Computed values

NbTiPb$_2$O$_6$ in P4/mmm, Bi on the Pb site, 1 in 8
functional: r2SCAN
DOS near E$_F$ (about ±0.4 eV): 0.328 states/eV per atom

indium nitride in I4/mmm, neutral N vacancy defect, under -2.4% of biaxial strain in the (001) plane, 32-atom cell, In-rich
functional: PET-OMat-S (machine-learned potential)
defect formation enthalpy ΔH$_f$: 1.7 eV

güggenite (Cu$_2$MgO$_3$), C on the O site (5-fold site), 16.7% C
functional: optB86b-vdW
DOS near E$_F$ (about ±0.4 eV): 0.351 states/eV per atom

Al$_5$Cu$_2$Co$_2$Ir(010) slab in C2/m, 4.0 Å film
functional: HSE06
work function φ: 4.3 eV